DFT results

Within B3LYP-D4/C-PCM, the first transition state of the Si-N bond-breaking wet-etch reaction of Si(OH)3-NHSiH3 (SiN_x cluster model) with aqueous OH⁻ (3 further explicit waters, etchant at 1 mol/L, associative path; at this point: Si-O forms) is found to have a length of the Si–N bond to the leaving group of 1.714 Å, an imaginary frequency magnitude of 160 cm^-1, a r(Si–O, forming) of 2.453 Å and an angle between the incoming and leaving groups at the reaction center of 81 deg. wurtzite GaN doped with 8.33% La on the cation sites (0 GPa, Ga44La4N48 quasirandom supercell, single configuration) was studied in r2SCAN meta-GGA (remark: not checked against measurements), where its kt² equals 1.9 %. Within DD-r2SCAN, the complex formed by substitutional C and a H interstitial defect in Si (total magnetic moment 0 μB for q = +1 and 1 μB for q = 0) (remark: other motions may carry the capture; such barriers missed their lab check, and real ones can be far lower) is found to have an E_b (Marcus), electron capture, q = +1 of 2.26 eV. Within optB86b-vdW on r2SCAN geometries, dissolved Pt in RuAl (Pm-3m) (rich limits set by the pure elements or spontaneous vacancies, ignoring other compounds) (remark: the same calculation in r2SCAN missed its lab check) is found to have an activation energy for Ru-vacancy-mediated diffusion at equilibrium under Ru-rich conditions, referenced to the most stable site of 3.88 eV and an equilibrium activation energy for diffusion by the Ru vacancy mechanism, relative to its most stable site (Al-rich limit) of 2.62 eV. Within rev-vdW-DF2, β1-V2H is found to have an energy above this structure for a polymorph in space group I41/amd of 0.001 eV atom⁻¹. Within r2SCAN+rVV10//rev-vdW-DF2, PCH3(a) → CH3(a) + P(a) on the Al-terminated (001) face of θ-CuAl2 (remark: the same calculation in rev-vdW-DF2 missed its lab check) is found to have a forward activation barrier from the adsorbed reactant of 1.25 eV. An O atom (bonded to 1 Ga and 3 Zn at 1.92 to 2.05 Å) in amorphous mixed oxide of indium, gallium and zinc in the atomic proportions 1:3:6 (defect-free, melt-quenched sample 1) was studied in r2SCAN meta-GGA (remark: such values missed their lab check; a learned potential made the glass; the sign means little, as η is near 1), where its C_Q (e²qQ/h) of ¹⁷O equals -1.69 MHz and its EFG asymmetry parameter η equals 0.99. A Ga atom (neighbours O at 1.81, 1.86, 1.89 and 1.90 Å; nearest metal Ga at 2.74 Å; 3.11 Å from the defect) at an O vacancy (charge +1; the missing O was bonded to 3 Ga; nearest metals Ga at 1.7 Å, Ga at 1.8 Å, Ga at 2.1 Å, Ga at 3.1 Å and Ga at 3.1 Å) in Ga2O3 in the amorphous state was studied in LAK on r2SCAN geometries (remark: a learned potential made the glass; this form is never the stable one in HSE06), where its local s spin magnetization inside the PAW sphere equals 0.006 electrons, its on-site p spin magnetisation within the PAW radius equals 0.005 electrons and its d-projected spin population within the atomic PAW sphere equals 0.001 electrons. polar orthorhombic (Pca21) ZrO2 with La on 6.25% of the cation sites and compensating vacancies on 1.56% of the O sites, with the dopants filling adjacent cation planes in turn, normal to the polar phase's c axis (stress-free, Zr30La2O63 cell, uniform polarization reversal with oxygen crossing the cation planes, through Pbcm) was studied in HSE06 on r2SCAN+rVV10 geometries, where its computed E_gap (at the transition state) equals 4.7 eV. Within B3LYP-D4/C-PCM, the intermediate in the aqueous cleavage of the Si-O bond of Si(OSiH3)2(CH3)-OSiH3 (a cluster model of a low-k organosilicate) by water (helped by H2SO4) (3 further explicit waters, etchant at 1 mol/L, its parts already together, associative path; at this point: adduct) is found to have a length of the Si–O bond to the leaving group of 2.006 Å. O at an interstitial site in amorphous In-Ga-Zn oxide (In:Ga:Zn = 4:1:1 at. ratio) (charge -1, with O bonded to Ga at 1.91 Å, Zn at 2.15 Å, In at 2.30 Å) was studied in r2SCAN meta-GGA (remark: a learned potential made the glass; a lower form of another sort isn't counted), where its Bader charge q_Bader of that O equals -0.85 e. An O atom (bonded to 1 In, 1 Ga and 1 Zn; 2.86 Å from the defect) at an O vacancy holding one H (charge +1; as H on metal; the missing O was bonded to 2 Ga and 1 Zn; nearest metals Ga at 1.7 Å, Ga at 1.9 Å, Zn at 2.0 Å, In at 3.2 Å and Zn at 3.4 Å) in amorphous mixed oxide of indium, gallium and zinc in the atomic proportions 1:1:2 was studied in LAK on r2SCAN geometries (remark: such values missed their lab check; a learned potential made the glass), where its C_Q (e²qQ/h) of ¹⁷O equals 5.02 MHz.